First-principles data

MACE-MPA-0+D3(BJ) (machine-learned potential) run on CaBi2SnO6 in R-3, rhombohedral, +1.5% biaxial strain in the (0001) plane, other dimensions held finished: energy relative to the unstrained cell = 4.931 meV/atom, mean in-plane stress, positive in tension = 3.347 GPa
DFT-PBEsol run on O3-NaScO2, +4.5% biaxial strain in the (0001) plane finished: energy relative to the unstrained cell = 42.95 meV/atom, mean in-plane stress, positive in tension = 12.52 GPa